Calculated properties

rev-vdW-DF2//r2SCAN+rVV10 predicts that the etch step HCl(g) → Cl (on 1 W) + H (on 1 O) (HCl splitting its H-Cl bond, starting over W and O) on clean m-WO<sub>3</sub>(001) (1.08 nm² surface cell) (remark: not checked against measurements) has an activation energy from the adsorbed state of 0.03 eV, a relative energy of the transition state, with the separated reactants as zero of -0.50 eV, a transition-state energy relative to the final state, E<sub>TS</sub> − E<sub>FS</sub> of 0.03 eV and an overall barrier height, max(E<sub>j</sub> − E<sub>i</sub>) for state j after state i of 0.03 eV.
ωB97X-D3(BJ) gives gaseous MoCp2Me2 (name: bis(cyclopentadienyl)dimethylmolybdenum) a Hirshfeld partial charge on molybdenum of 0.48 e, a Hirshfeld partial charge on each cyclopentadienyl group of -0.03 e and a net Hirshfeld charge of each methyl (CH3) ligand of -0.21 e.
transition-state theory on rev-vdW-DF2//r2SCAN+rVV10 (no better than guessing on published processes) predicts that the initial uptake of HfI4 after the inhibitor aniline (100 Pa; a layer with a one-molecule gap in each cell wherever it stays) on bare W(110) versus amorphous SiO2 with 4.1 OH per nm² (precursor at 10 Pa) (remark: this method missed its lab check on sticking probabilities; first steps on ideal surfaces, not a film's selectivity; one patch of a glass that a learned potential made; the reference surface relaxed to a lower form; the slab has a lower form; this approach missed its lab check on selectivity; uptake on W(110) may be too high) has a log10 of the relative uptake rate on W(110) versus SiO<sub>2</sub> at 150 °C of 0.0, a log10 of the relative uptake rate on W(110) versus SiO<sub>2</sub> at 250 °C of 0.0 and a log10 of the relative uptake rate on W(110) versus SiO<sub>2</sub> at 350 °C of 0.2.
PW6B95-D3(BJ)//ωB97X-D3(BJ) gives the vapor-phase conversion of WCl<sub>5</sub> to W((CH<sub>3</sub>)<sub>3</sub>CNH)Cl<sub>4</sub> by protonolysis with (CH<sub>3</sub>)<sub>3</sub>CNH<sub>2</sub> (byproduct HCl) (remark: the same calculation in ωB97M-V missed its lab check on activation energies; strong spin-orbit coupling is left out) an enthalpy of the doublet transition state relative to the separated reactants at 298 K of 11.1 kJ/mol.
LAK on r2SCAN geometries predicts that an O atom (of a hydroxyl; neighbours Ga at 2.15 Å (which has 6 O), In at 2.26 Å (5 O), In at 2.40 Å (5 O); H at 0.998 Å; 1.0 Å from the defect) at interstitial H (charge -1; as a hydroxyl; nearest metals Ga at 2.4 Å, Zn at 2.6 Å, In at 2.7 Å, Ga at 2.8 Å and In at 2.9 Å) in In-Ga-Zn oxide (amorphous, 3:2:1 metal atomic ratio) (remark: such values missed their lab check; a learned potential made the glass; it may ionize in a larger cell; metals trap two of the electrons, and in HSE06 such forms are almost never as stable as charge +1) has a nuclear quadrupole coupling constant C_Q of ¹⁷O of -4.77 MHz and an EFG tensor asymmetry of 0.58.
PBE0-D3(BJ)//ωB97X-D3(BJ) gives the gas-phase reaction e + Rh(OAc) → Rh⁺ + OAc + 2e (remark: not checked against measurements; an atom's spin-orbit lowering may be too small) a 0 K thermochemical limit for the reaction of 10.91 eV.
r2SCAN+rVV10 with HSE06 band edges predicts that interstitial sodium in alpha-germanium(II) telluride (remark: a lower state may be missing; the carriers may be the host's own; a further charge may be stable; this method missed its lab check) has an only stable charge state q of 1 e.
rev-vdW-DF2 predicts that the SiN(a) → N(a) + Si(a) dissociation step on the Al-terminated RuAl(100) facet (remark: this method missed its lab check) has an E<sub>TS</sub> − E<sub>IS</sub>, with the adsorbed reactant as initial state of 1.29 eV.